First-principles data

At the DFT (r2SCAN) level, N3≡Ga• + OH near the polar-face Si3N4/GaN interface (0.6 Å into the GaN from interface 1, the Ga face, (0001), of GaN against Si3N4) (remark: one site in one model; the site was built around H, so may be tight; a lower structure may be missing; its depth differs with its charge; not checked against measurements) shows a passivation ΔE referenced to molecular O2 and H2, midgap Fermi level of GaN, negative if exothermic of -3.32 eV and an energy of passivation by H2O with release of 1/2 H2 (exothermic if negative), Fermi level at mid-gap of GaN of -0.84 eV.